compound; system; functional; remark; infrared intensity I⊥ (per cell, field perpendicular to the surface plane) [km/mol]
hydroxylated α-cristobalite SiO2(101) (single silanols, 4.9 OH/nm²); "band of the Ge-O stretch of OH bonded to Ge (mixed with the Ge-O stretch of O bonded to Ge and Hf; the higher in wavenumber of 2 such; one mode per cell) at the reacting site after the step Ge-O-H* + Hf(NMe2)4 → Ge-O-Hf(NMe2)3* + HNMe2 (earlier: GeCl4 binds at O-H and loses Cl as HCl, then H2O replaces the grafted group's Cl with OH, releasing HCl (three times)), lateral cell size 1.6 nm²"; rev-vdW-DF2; "not checked against measurements; the product may have lower forms"; 30